DFT results

O vacancy with 2 F atoms added near the interface between orthorhombic Hf₀.₅Zr₀.₅O₂(100) and amorphous Al₂O₃, 0.7 Å into the amorphous Al2O3 from interface 1
functional: HSE06
remark: one site in one model; a lower structure may be missing; not checked against measurements
passivation reaction energy (negative if exothermic) exchanging atoms with F2 molecules (Fermi level at mid-gap of orthorhombic Hf0.5Zr0.5O2): -7.01 eV
passivation reaction energy (negative if exothermic) from 2 HF, releasing H2 (Fermi level at mid-gap of orthorhombic Hf0.5Zr0.5O2): -1.20 eV

near-interface C_O with added F in a-SiO₂/a-InGaZnO₄ (model 2), 6.6 Å into the amorphous InGaZnO4 from interface 1
functional: HISS
remark: one site in one model; includes a wider rearrangement of the stack; an unsure charge correction; not checked against measurements
passivation reaction energy (negative if exothermic) exchanging atoms with F2 molecules (Fermi level at mid-gap of amorphous InGaZnO4): -1.71 eV
passivation reaction energy (negative if exothermic) from HF, releasing 1/2 H2 (Fermi level at mid-gap of amorphous InGaZnO4): 1.33 eV

V_O–F complex near the a-HfO₂/a-SiO₂ interface, 5.5 Å into the amorphous SiO2 from interface 1
functional: HSE06
remark: one site in one model; not checked against measurements
passivation reaction energy (negative if exothermic) exchanging atoms with F2 molecules (Fermi level at mid-gap of amorphous HfO2): -3.49 eV
passivation reaction energy (negative if exothermic) from HF, releasing 1/2 H2 (Fermi level at mid-gap of amorphous HfO2): -0.58 eV

F at an O vacancy near the interface of HfO₂/SiO₂ on Si(001) (structural model 2), 0.0 Å into the Si from interface 1, the upper (001) face of Si against SiO2
functional: r2SCAN
remark: one site in one model; not checked against measurements
passivation reaction energy (negative if exothermic) exchanging atoms with F2 molecules (Fermi level at mid-gap of Si): -3.61 eV
passivation reaction energy (negative if exothermic) from HF, releasing 1/2 H2 (Fermi level at mid-gap of Si): -0.80 eV